TiCo (Pm-3m), -1.5% biaxial strain in the (001) plane by GGA-PBEsol -> density 7.057 g cm⁻³, avg. NN distance r_NN 2.537 angstrom, shortest bond length from Co to its first coordination sphere 2.537 angstrom, longest center-to-vertex distance in the Co coordination polyhedron 2.537 angstrom, out-of-plane strain ε_⊥ for the (001) orientation 2.263 %